First-principles data

| Formula | Symmetry | Case | Theory | Remark | Result |
|---|---|---|---|---|---|
| Al₃Pt₂Sr₂ | C2/m, No. 12 | (001) facet, d_slab = 6.5 Å | HISS | doubtful | near-Fermi-level density of states (DOS, window half-width ≈ 0.2 eV) 0.517 states/eV per atom |
| ZnLaMg | P6̄2m, No. 189 | (101̄0) facet, d_slab = 12.7 Å | HSE06 | doubtful | near-Fermi-level density of states (DOS, window half-width ≈ 0.2 eV) 0.782 states/eV per atom |
| Ti2Ag | I4/mmm | - | PBEsol | - | near-Fermi-level density of states (DOS, window half-width ≈ 0.2 eV) 0.723 states/eV per atom; Fermi velocity averaged over the Fermi surface 3.320 10⁵ m/s |
| PdCo | - | (0001) thin film, ~8 Å thick ({111} of the parent cubic lattice) | r2SCAN | - | near-Fermi-level density of states (DOS, window half-width ≈ 0.2 eV) 0.808 states/eV per atom; spin polarization near E_F -53.37 %; largest atomic spin magnetic moment 2.044 Bohr magnetons |
| Cu8Si | I4/mmm | (100) surface, 11.3 Å film | PBEsol | - | near-Fermi-level density of states (DOS, window half-width ≈ 0.2 eV) 0.347 states/eV per atom |
| InAuZr | P6₃/mmc, No. 194 | (112̄0) facet, d_slab = 9.6 Å | r2SCAN | - | near-Fermi-level density of states (DOS, window half-width ≈ 0.2 eV) 0.538 states/eV per atom |
| Sn₂InTe₃ | P3̄m1, No. 164 | (112̄0) facet, d_slab = 6.6 Å | HSE06 | doubtful | near-Fermi-level density of states (DOS, window half-width ≈ 0.2 eV) 0.309 states/eV per atom |
| WV₂ | P6₃/mmc, No. 194 | (101̄0) facet, d_slab = 12.7 Å | OFR2 | - | near-Fermi-level density of states (DOS, window half-width ≈ 0.2 eV) 0.900 states/eV per atom |
| Nb3Au | P4/mmm | (110) surface, 9.5 Å film | HSE06 | doubtful | near-Fermi-level density of states (DOS, window half-width ≈ 0.2 eV) 0.771 states/eV per atom |
| SnAuGd | P6₃mc, No. 186 | (101̄0) facet, d_slab = 4.0 Å | HISS | - | near-Fermi-level density of states (DOS, window half-width ≈ 0.2 eV) 0.468 states/eV per atom; spin polarization near E_F 2.25 %; largest atomic spin magnetic moment 7.256 Bohr magnetons |
| Al₅CuCo₂Ru₂ | P4/mmm, No. 123 | (110) facet, d_slab = 4.2 Å | r2SCAN | - | near-Fermi-level density of states (DOS, window half-width ≈ 0.2 eV) 0.536 states/eV per atom; spin polarization near E_F -16.06 %; largest atomic spin magnetic moment 1.562 Bohr magnetons |
| In₅Ag₄ | - | (100) thin film, ~10 Å thick, outermost In replaced by Sn | r2SCAN | - | near-Fermi-level density of states (DOS, window half-width ≈ 0.2 eV) 0.350 states/eV per atom |
| WRh2Cu | I4/mmm | (100) surface, 7.7 Å film | r2SCAN | - | near-Fermi-level density of states (DOS, window half-width ≈ 0.2 eV) 0.984 states/eV per atom |
| Mo₃Nb₂Ta | Amm2, No. 38 | (010) facet, d_slab = 4.8 Å | HSE06 | - | near-Fermi-level density of states (DOS, window half-width ≈ 0.2 eV) 0.533 states/eV per atom |
| WSnS2Te2 | Cm | sheet, 3 layers | LDA | - | near-Fermi-level density of states (DOS, window half-width ≈ 0.2 eV) 0.387 states/eV per atom |
| NiIr₂ | Immm, No. 71 | (001) facet, d_slab = 11.7 Å | rev-vdW-DF2 | - | near-Fermi-level density of states (DOS, window half-width ≈ 0.2 eV) 1.538 states/eV per atom |
| GaIrV | P6̄2m, No. 189 | (101̄0) facet, d_slab = 12.4 Å | r2SCAN+rVV10 | doubtful: the cells may be in different spin or electronic states, so their differences needn't come from the stated change | near-Fermi-level density of states (DOS, window half-width ≈ 0.2 eV) 0.774 states/eV per atom |
| Ru₂WTi₃ | P4/mmm, No. 123 | - | HSE06 | - | near-Fermi-level density of states (DOS, window half-width ≈ 0.2 eV) 0.465 states/eV per atom |
| ordered PtGe₀.₅Sn₀.₅ | Pmmn, No. 59 | - | MS-B86bl | - | near-Fermi-level density of states (DOS, window half-width ≈ 0.2 eV) 0.362 states/eV per atom |
| UTcC2 | Pnma | (001) surface, 11.0 Å film | MS-PBEl | - | near-Fermi-level density of states (DOS, window half-width ≈ 0.2 eV) 1.405 states/eV per atom |
| Mg2B | C2/m | (100) surface, 10.8 Å film | PBEsol | - | near-Fermi-level density of states (DOS, window half-width ≈ 0.2 eV) 0.304 states/eV per atom |
| CuNiYLa | Amm2, No. 38 | (010) facet, d_slab = 7.5 Å | PBEsol | - | near-Fermi-level density of states (DOS, window half-width ≈ 0.2 eV) 0.782 states/eV per atom |
| Co₂YBGe | I4mm, No. 107 | - | HSE12 | - | near-Fermi-level density of states (DOS, window half-width ≈ 0.2 eV) 0.286 states/eV per atom |
| Al₂CuAu₆ | Fmmm, No. 69 | - | BEEF-vdW | - | near-Fermi-level density of states (DOS, window half-width ≈ 0.2 eV) 0.283 states/eV per atom |
| In₂Pt₂Sr | C2/m, No. 12 | - | PBEsol | - | near-Fermi-level density of states (DOS, window half-width ≈ 0.2 eV) 0.421 states/eV per atom; G_Hill 24.57 GPa; E_VRH 66.58 GPa; ν (Hill average) 0.355; polycrystalline longitudinal elastic wave velocity v_l 3.294 km/s; transverse sound velocity v_t of the polycrystalline aggregate 1.563 km/s |
| NiRu₂Mo | Imm2, No. 44 | (100) facet, d_slab = 5.4 Å | PBEsol | - | near-Fermi-level density of states (DOS, window half-width ≈ 0.2 eV) 1.465 states/eV per atom |
| AlZn | P4/mmm, No. 123 | (110) facet, d_slab = 6.0 Å | PBEsol | - | near-Fermi-level density of states (DOS, window half-width ≈ 0.2 eV) 0.454 states/eV per atom |
| Zr (zirconium) | Fm3̄m, No. 225 | (110) facet, d_slab = 7.9 Å | PBEsol | - | near-Fermi-level density of states (DOS, window half-width ≈ 0.2 eV) 1.519 states/eV per atom |
| AlGa₂Rh₄Y | R3̄m, No. 166 | (101̄0) facet, d_slab = 6.2 Å | HSE06 | - | near-Fermi-level density of states (DOS, window half-width ≈ 0.2 eV) 0.334 states/eV per atom |
| PtCo₂Fe | - | (100) thin film, ~7 Å thick, outermost Fe replaced by Mn | r2SCAN | - | near-Fermi-level density of states (DOS, window half-width ≈ 0.2 eV) 0.692 states/eV per atom; spin polarization near E_F -66.73 %; largest atomic spin magnetic moment 4.068 Bohr magnetons |
| ordered Mg₀.₇₅Zn₀.₂₅Ga | Immm, No. 71 | (100) facet, d_slab = 4.5 Å | PBEsol | doubtful | near-Fermi-level density of states (DOS, window half-width ≈ 0.2 eV) 0.511 states/eV per atom |
| Cu₅P₂ | Ibam, No. 72 | (110) facet, d_slab = 10.2 Å | vdW-DF3-opt1 | - | near-Fermi-level density of states (DOS, window half-width ≈ 0.2 eV) 0.374 states/eV per atom |